Calculated properties

V2Rh3Ge (space group Cmmm) by DFT (r2SCAN) => number of electrons in occupied 3d states per V atom 3.8, centre of gravity of the occupied V 3d states with respect to the Fermi energy -2.08 eV, number of electrons in occupied 4d states per Rh atom 8.3, centre of gravity of the occupied Rh 4d states with respect to the Fermi energy -3.29 eV, number of electrons in occupied 4s states per Ge atom 1.4, centre of gravity of the occupied Ge 4s states with respect to the Fermi energy -9.88 eV